PBEsol run on Pd₂PtCu (P4/mmm) finished: elastic constant C13 = 190.9 GPa, elastic constant C33 = 240.6 GPa, elastic constant C44 = 95.12 GPa, Poisson's ratio (Hill average) = 0.366, longitudinal speed of sound in a polycrystal = 4.604 km/s, transverse speed of sound in a polycrystal = 2.118 km/s
PBEsol run on Cd₂Hg₃STe₄ (R3m) finished: elastic constant C44 = 12.54 GPa, Poisson's ratio (Hill average) = 0.355, longitudinal speed of sound in a polycrystal = 2.987 km/s, transverse speed of sound in a polycrystal = 1.416 km/s, elastic Debye temperature = 148.8 K